According to SevenNet-l3i5 (machine-learned potential), monoclinic YTaO4 [No. 4] has a relative energy E_rel (reference: P2/c structure) of 88.98 meV atom⁻¹.